| formula | symmetry | system | method | lattice strain perpendicular to the (0001) planes [%] |
|---|---|---|---|---|
| Sc2Ge2Se2S3 | P3m1 | (0001) in-plane biaxial strain of +0.5% | rVV10 | -0.346 |
| Bi2Te | P-3m1 | (0001) in-plane biaxial strain of +0.75% | PBE | -0.867 |
| NbSnTe4 | P3m1 | (0001) in-plane biaxial strain of +1.5% | rVV10 | -1.630 |
| ordered CuCl0.5Br0.5 | P3m1 | (0001) in-plane biaxial strain of -0.8% | PBE | 0.763 |
| ScInGaAlO6 | R3 | (0001) in-plane biaxial strain of -1.5% | PBEsol | 1.316 |
| ordered In0.5Ga1.5O3 | R3 | (0001) in-plane biaxial strain of -2.4% | PBEsol | 2.047 |
| ordered Hf0.4Zr0.6S1.4Se0.6 | P3m1 | (0001) in-plane biaxial strain of +3% | rev-vdW-DF2 | -1.434 |
| ordered Al0.5In0.5GaO3 | P-3m1 | (0001) in-plane biaxial strain of -1% | PBEsol | 0.799 |